Computed values

Formula; Symmetry; Functional; Result
half-Heusler GdAuPb; -; r2SCAN; "minimum Au–Pb interatomic distance 2.96 angstrom; minimum Gd–Au interatomic distance 2.96 angstrom"
Cu5Si2Se7; C2; r2SCAN; "minimum Si–Se interatomic distance 2.29 angstrom; minimum Cu–Se interatomic distance 2.38 angstrom"
Zr6PTe2; P-62m, No. 189; r2SCAN; "minimum Zr–P interatomic distance 2.65 angstrom; minimum Zr–Te interatomic distance 2.95 angstrom"
La2InGaSe5; Cmc21; r2SCAN+rVV10; "minimum Ga–Se interatomic distance 2.38 angstrom; minimum La–Se interatomic distance 2.91 angstrom; minimum In–Se interatomic distance 3.05 angstrom"
La3Ga4Al7; C2/m, No. 12; r2SCAN; "minimum Ga–Al interatomic distance 2.61 angstrom; minimum La–Ga interatomic distance 3.17 angstrom"
CaAuInGa; C2/m, No. 12; r2SCAN; "minimum Au–Ga interatomic distance 2.68 angstrom; minimum In–Ga interatomic distance 2.85 angstrom; minimum Ca–Au interatomic distance 3.05 angstrom"
K2TlCdBr6; P21/c; r2SCAN+rVV10; "minimum Cd–Br interatomic distance 2.74 angstrom; minimum Tl–Br interatomic distance 2.92 angstrom; minimum K–Br interatomic distance 3.27 angstrom"
ScNbCo4; F-43m, No. 216; r2SCAN; "shortest Co–Co distance 2.41 angstrom; minimum Nb–Co interatomic distance 2.83 angstrom; minimum Sc–Co interatomic distance 2.83 angstrom"
AuGaSn; Cmc21, No. 36; r2SCAN; "minimum Au–Ga interatomic distance 2.60 angstrom; minimum Au–Sn interatomic distance 2.76 angstrom"
Cs2LiMn(CN)6; Fm-3m; r2SCAN; "minimum C–N interatomic distance 1.16 angstrom; minimum Mn–C interatomic distance 1.96 angstrom; minimum Li–N interatomic distance 2.19 angstrom; minimum Cs–N interatomic distance 3.79 angstrom"
Ag2SnAsS4; P1, No. 1; r2SCAN; "minimum As–S interatomic distance 2.29 angstrom; minimum Sn–S interatomic distance 2.53 angstrom; minimum Ag–S interatomic distance 2.54 angstrom"
B6C; R-3m, No. 166; r2SCAN; "minimum B–C interatomic distance 1.54 angstrom; shortest B–B distance 1.70 angstrom"
BaBiF6; R-3m, No. 166; r2SCAN; "minimum Bi–F interatomic distance 2.13 angstrom; minimum Ba–F interatomic distance 2.80 angstrom"
LiSb2F7; Pnma, No. 62; r2SCAN+rVV10; "minimum Li–F interatomic distance 1.89 angstrom; minimum Sb–F interatomic distance 1.94 angstrom"
SrCu2Se2; P-3m1, No. 164; r2SCAN; "minimum Cu–Se interatomic distance 2.50 angstrom; minimum Sr–Se interatomic distance 3.07 angstrom"
WC-type tantalum arsenide; -; r2SCAN; minimum Ta–As interatomic distance 2.62 angstrom
C26H34Br4Ru2; P-1; r2SCAN+rVV10; "minimum C–H interatomic distance 1.08 angstrom; shortest C–C distance 1.39 angstrom; minimum Ru–C interatomic distance 2.15 angstrom; minimum Ru–Br interatomic distance 2.56 angstrom"
Ba2Nb2TeO10; Pbca, No. 61; r2SCAN; "minimum Nb–O interatomic distance 1.79 angstrom; minimum Te–O interatomic distance 1.89 angstrom; minimum Ba–O interatomic distance 2.76 angstrom"
Li3AuI4; Pmn21; r2SCAN+rVV10; "minimum Li–I interatomic distance 2.73 angstrom; minimum Au–I interatomic distance 2.74 angstrom"
CoNi2PdN; P4/mmm, No. 123; r2SCAN; "minimum Co–N interatomic distance 1.87 angstrom; minimum Ni–N interatomic distance 1.90 angstrom; minimum Ni–Pd interatomic distance 2.66 angstrom"
Rb2In3Br8; C2/m, No. 12; r2SCAN+rVV10; "minimum In–Br interatomic distance 2.64 angstrom; minimum Rb–Br interatomic distance 3.30 angstrom"
Ca2LaPd4Ga2; C2/m, No. 12; r2SCAN; "minimum Pd–Ga interatomic distance 2.57 angstrom; minimum Ca–Pd interatomic distance 2.94 angstrom; minimum La–Pd interatomic distance 3.13 angstrom"
Ra2SrPuO6; P21/c, No. 14; r2SCAN; "minimum Pu–O interatomic distance 2.06 angstrom; minimum Sr–O interatomic distance 2.46 angstrom; minimum Ra–O interatomic distance 2.78 angstrom"
Sm3Rh; Pnma; r2SCAN; minimum Sm–Rh interatomic distance 2.79 angstrom
TiTaAlC; P-6m2, No. 187; r2SCAN; "minimum Ti–C interatomic distance 2.10 angstrom; minimum Ta–C interatomic distance 2.18 angstrom; minimum Ta–Al interatomic distance 2.85 angstrom; minimum Ti–Al interatomic distance 2.86 angstrom"
YMnSi2; P21/m, No. 11; r2SCAN; "minimum Mn–Si interatomic distance 2.30 angstrom; shortest Si–Si distance 2.38 angstrom; minimum Y–Si interatomic distance 2.94 angstrom"
Ba2PtCuAl4; Amm2, No. 38; r2SCAN; "minimum Cu–Al interatomic distance 2.50 angstrom; minimum Pt–Al interatomic distance 2.55 angstrom; minimum Ba–Pt interatomic distance 3.31 angstrom; minimum Ba–Cu interatomic distance 3.34 angstrom"
Cs3Bi(PO4)2; P-3m1; r2SCAN; "minimum P–O interatomic distance 1.52 angstrom; minimum Bi–O interatomic distance 2.35 angstrom; minimum Cs–O interatomic distance 2.93 angstrom"
CaMg4Au2; P42/mnm, No. 136; r2SCAN; "minimum Mg–Au interatomic distance 2.75 angstrom; minimum Ca–Au interatomic distance 3.26 angstrom"
Ac2VN3; C2/c, No. 15; r2SCAN; "minimum V–N interatomic distance 1.85 angstrom; minimum Ac–N interatomic distance 2.68 angstrom"
Cu6ZnSn; P-6m2, No. 187; r2SCAN; "shortest Cu–Cu distance 2.51 angstrom; minimum Cu–Zn interatomic distance 2.63 angstrom; minimum Cu–Sn interatomic distance 2.65 angstrom"
NaEu(SO4)2; P21/m, No. 11; r2SCAN; "minimum S–O interatomic distance 1.45 angstrom; minimum Eu–O interatomic distance 2.34 angstrom; minimum Na–O interatomic distance 2.34 angstrom"